Calculated properties

CrGeO4 (space group Cmmm), temperature: 300 by Boltzmann equation in r2SCAN → r2SCAN BTE mode-averaged phonon linewidth normalized by frequency at 300 K 1.21 %, off-diagonal share of the lattice thermal conductivity at 300 K from r2SCAN Boltzmann transport 1.13 %
(301) FeCo₈ surface (space group I4/mmm) by DFT (r2SCAN) → surface energy γ 2.42 J/m2
NiGa₅ (space group I4/mcm) by DFT (PBEsol) → modulus of rigidity (G) 48 GPa, Young's modulus 123 GPa
MgCdO₂ (space group Pna2₁), temperature: 900, bands: hse06, carriers: electrons, doping: 19 by AMSET without the carriers' screening of phonons (r2SCAN's bands fitted to HSE06's, with spin-orbit coupling) → n-type carrier mobility at 900 K computed with AMSET 15 cm2/V·s, μe (AMSET, 900 K, second-best axis) 15 cm2/V·s, Fröhlich scattering fraction for electrons in the impurity-free crystal at 900 K 90 %, Fröhlich scattering rate for electrons in the pristine material at 900 K 303.6 per ps, AMSET-calculated mobility at 900 K for an electron concentration of 10¹⁹ cm⁻³ 14 cm2/V·s, n-type electrical conductivity from AMSET at a carrier density of 10¹⁹ cm⁻³ and T = 900 K 22 S/cm
La₃Au₃Sb₄ (space group I-43d), temperature: 900, bands: hse06, doping: 19 by Boltzmann transport at a constant relaxation time (r2SCAN's bands fitted to HSE06's, with spin-orbit coupling) → Seebeck coefficient at 900 K and a hole concentration of 10¹⁹ cm⁻³ in the constant relaxation time approximation 451 uV/K, conductivity mass of holes (p = 10¹⁹ cm⁻³, T = 900 K) 1.41 m_0, Fermi surface complexity factor at a hole concentration of 10¹⁹ cm⁻³ and 900 K 1.5, p-type power factor maximised over carrier concentration at 900 K for a 10 fs scattering time 31.6 μW/(cm K²), (S²σ)_max for hole doping along the highest-PF axis (CRTA, τ = 10 fs, T = 900 K) 31.6 μW/(cm K²), ratio of the maximum p-type power factor along the best axis to the worst-axis power factor at the same carrier concentration and 900 K 1.0
Bi3TiNbO9 (space group P21) by DD-r2SCANH with spin-orbit coupling → calculated VBM–CBM gap 3.92 eV; vs lab value: Bi3TiNbO9 (Cmc21): band gap 3.1 eV
(102) HfAu surface (space group P4/mmm) by DFT (r2SCAN) → surface energy γ 1.72 J/m2
lithium disilicate (space group Pbcn), temperature: 300 by DFT (r2SCAN) → direction-averaged phonon thermal conductivity of the isotopically pure crystal at 300 K from the Boltzmann transport equation with r2SCAN 8.19 W/m·K, 4-phonon to total scattering rate ratio for heat-carrying modes (phonon BTE, r2SCAN, 300 K) 15.5 %, phonon MFP at 50% of cumulative κL at 300 K from the Boltzmann transport equation with r2SCAN 57.3 nm
Ba₂CaC₆O₆N₆ (space group R-3) by BSE on r2SCAN → nitrogen K-edge XANES linear dichroic signal 8.13 Mb, BSE depth of the lowest-energy N K-edge XAS peak below the CBM 3.0 eV
BaSn₃S₄ (space group Pm) by TASK → calculated VBM–CBM gap 1.62 eV
CuMnVO₄ (space group Cmcm) by r2SCAN+U+rVV10 → bulk modulus B 127 GPa
CsCl-type LuMg by DFT (r2SCAN) → volumetric mass density 6.44 g/cc, energy above the convex hull of competing phases -6 meV per atom, E_coh 3.07 eV/atom, density of states at the Fermi level 1.00 per eV per atom
KLaSi(CN2)4 (space group P21212) by hybrid DFT (HSE06) → calculated VBM–CBM gap 5.29 eV
praseodymium gallate (space group Pnma) by DD-r2SCANH (remark: 4f levels left out) → calculated VBM–CBM gap 6.52 eV
Li₂Pr₂Cu₁₅ (space group R-3m) by r2SCAN, for the best-conducting or the mean polarisation (remark: above a zero of ε1 at 7.94 eV that is too damped to count) → lowest plasmon excitation energy (polarization-averaged or polarized along the best-conducting direction) 9.85 eV
YHg (space group Pm-3m) by revTPSS → formation energy per atom -0.61 eV/atom